Li3 P1 S3 Se1 (Cm, No. 8) / PBE+D4 / mixing energy relative to Li<sub>3</sub>PS<sub>4</sub> and Li<sub>3</sub>PSe<sub>4</sub> in the I-42m structure 2.172 meV atom⁻¹
Li3PSe2S2 (Fmm2) / r2SCAN+rVV10 (remark: doubtful: it includes the strain energy of another functional's geometry) / mixing energy relative to Li<sub>3</sub>PS<sub>4</sub> and Li<sub>3</sub>PSe<sub>4</sub> in the I-42m structure 4.963 meV atom⁻¹